Formula	Space group	Functional	D(E) averaged from about 0.2 eV below to about 0.2 eV above E<sub>F</sub> [states/eV per atom]	G<sub>Hill</sub> [GPa]	VRH-averaged elastic modulus E [GPa]	Elastic modulus C<sub>11</sub> [GPa]	Elastic modulus C<sub>12</sub> [GPa]	Elastic modulus C<sub>13</sub> [GPa]
Hf<sub>2</sub>SiAsTe<sub>2</sub>	P-4m2, No. 115	rVV10	0.241	31.57	77.61	144.5	38.27	21.38